Calculated properties

Cu substituting for Co (next to 6 Co and 6 Pd) in Co₂Pd₃Ni₂ (space group R3m, #160) (with 12.5% copper) was studied in DFT (PBEsol), where its lattice constant a equals 2.622 Å, its lattice constant c equals 43.95 Å, its mean distance from the doped site to its 12 nearest neighbours equals 2.611 Å and its change in volume per atom equals 0.225 %.
Within DFT (PBEsol), neutral antisite Co on the Fe sublattice in FeCo₃Pt₄ (space group I4/mmm, #139) (32 atoms per supercell, pure elements as reference) is found to have a formation energy of 0.35 eV.